First-principles data

Crystal, Symmetry, Functional, Bulk elastic modulus [GPa]
FeCo₄Al, C2/m, r2SCAN, 179